First-principles data

R3m InGaZnO₄ with 11.1% of the Zn atoms replaced by Lu (1.4×10²¹ cm⁻³), crystal with separate Ga and Zn layers, neutral dopants in a periodic supercell, undoped r2SCAN lattice parameters, without SOC
functional: r2SCAN meta-GGA
remark: not checked against measurements
Fermi level above the conduction band edge (undoped host with as many electrons in rigid bands): 1.338 eV
density of states at the Fermi level (undoped host with as many electrons in rigid bands): 2.1e+21 per eV per cm³

Janus monolayer TaOClI of NbOI₂ type with Cl on top and I on the bottom, high-symmetry nonpolar form, at the FE lattice parameters
functional: DFT-LDA
remark: not checked against measurements; it has no polar well
energy relative to the polar form: 0.0 meV per 8-atom cell

amorphous phase of In-Ga-Zn-O with 4:1:1 cation stoichiometry, O atom (bonded to 2 In and 1 Ga at 1.84 to 2.09 Å), pristine structure from quench run 7
functional: HSE06 on r²SCAN geometries
remark: such values missed their lab check; a learned potential made the glass
quadrupole coupling C_Q of ¹⁷O: 5.92 MHz

hydroxylated rutile SnO2(110), with 4.7 terminal OH and 4.7 bridging OH per nm², reaction O-H* + TiCl4 → O-TiCl3* + HCl (first ligand exchange), 1.29 nm² cell
functional: r²SCAN+rVV10
remark: not checked against measurements; includes a rearrangement after desorption; sensitive to the slab's thickness
desorption energy of the gaseous product: 0.01 eV

MgZnO2 in Pmc21, Re on Mg's site, an ordered alloy
functional: DD-RSH-CAM
distance from the Re atom to its nearest neighbour, O (charge +4): 1.76 Å
displacement of the Re atom from the lattice site (charge +4): 0.26 Å
distance from the Re atom to its nearest neighbour, O (charge +3): 1.83 Å
displacement of the Re atom from the lattice site (charge +3): 0.30 Å
distance from the Re atom to its nearest neighbour, O (charge +2): 1.84 Å
displacement of the Re atom from the lattice site (charge +2): 0.37 Å

non-crystalline In-Zn oxide of metal composition In:Zn = 5:1, In atom (neighbours O at 2.03, 2.08, 2.10, 2.13 and 2.23 Å; nearest metal In at 3.26 Å; 2.76 Å from the defect) at interstitial H (charge 0; as H on metal; nearest metals Zn at 1.8 Å, In at 2.2 Å, In at 2.8 Å, In at 3.0 Å and Zn at 3.1 Å)
functional: r2SCAN meta-GGA
remark: a learned potential made the glass; the structure isn't a minimum in HSE06; this form is never the stable one in HSE06
net s spin on the atom (in its PAW sphere): -0.002 electrons
net p spin on the atom (in its PAW sphere): -0.002 electrons
net d spin on the atom (in its PAW sphere): 0.001 electrons

the reaction 5 Ti(CH3CH(CH3)O)4(g) + 3 SiCl4(g) → Ti5Si3(s) + 20 CH3C(CH3)O(g) + 4 H2(g) + 12 HCl(g)
functional: ωB97M(2) with measured sublimation enthalpies and rev-vdW-DF2's formation energy of the solid
remark: the same calculation in ωB97M-V missed its lab check
reaction enthalpy at 298 K: 34.83 eV

B4C in Cm, Te on C's site, on the 2a site with 6 B neighbours at a mean 1.74 Å, with the pure elements as reservoirs
functional: HSE06 hybrid DFT
remark: not checked against measurements
formation energy with Fermi level in mid gap: 8.27 eV
most stable charge with Fermi level in mid gap: 2 e
formation energy with Fermi level at valence band top (charge +2): 4.46 eV
formation energy with Fermi level at valence band top (charge 0): 8.69 eV
formation energy with Fermi level at valence band top (charge -2): 14.20 eV

trigonal Ta₂C (tantalum hemicarbide) in P3̄m1, nitrogen trapped by the carbon vacancy, N adjacent to 6 Ta
functional: RPBE on rescaled r²SCAN geometries
remark: not checked against measurements
binding energy of interstitial N to the vacancy (positive if they attract, without zero-point energy): 2.97 eV
binding energy of interstitial N to the vacancy (positive if they attract, with zero-point energy from r2SCAN): 2.98 eV

HF₂⁻-mediated Si–P bond cleavage in SiF₃–PH₂ in water, a cluster model of phosphorus-doped silicon, microsolvated by 3 extra waters, 1 mol/L etchant, associative route
functional: PBE0-D3(BJ)/SMD//B3LYP-D4
remark: this method missed its lab check; rough, as its top isn't a saddle
Gibbs energy barrier at 25 °C (largest rise from the reactants or any minimum reached first): 34.5 kJ/mol
log10 of the Eyring rate per bond in s⁻¹ (25 °C, 1 mol/L of etchant): 6.7

La,V co-doped antipolar orthorhombic Pbca HfO₂ with 6.25% La and 6.25% V on the cation sites, no applied stress, one SQS realization with cell contents Hf₂₈La₂V₂O₆₄
functional: r²SCAN+rVV10
effective coordination number of O: 3.3
mean bond length of O: 2.114 Å

Si(NH₂)₂(OH)-NHSiH₃ + H₃PO₄ reaction in water (Si–N bond breaking, silicon nitride cluster model), microsolvated by 6 extra waters, 1 mol/L etchant, associative route
functional: ωB97M-V/SMD//B3LYP-D4
remark: this method missed its lab check
Gibbs energy of the reactant complex relative to the separated reactants (25 °C): -14.5 kJ/mol
Gibbs energy of the first transition state relative to the separated reactants (Si-O forms, 25 °C): 13.8 kJ/mol
Gibbs energy of the first intermediate relative to the separated reactants (adduct, 25 °C): -22.8 kJ/mol
Gibbs energy of the second transition state relative to the separated reactants (2 H transfers, 25 °C): -9.9 kJ/mol
Gibbs energy of the second intermediate relative to the separated reactants (adduct, 25 °C): -56.4 kJ/mol
Gibbs energy of the third transition state relative to the separated reactants (Si-O forms, 25 °C): -15.7 kJ/mol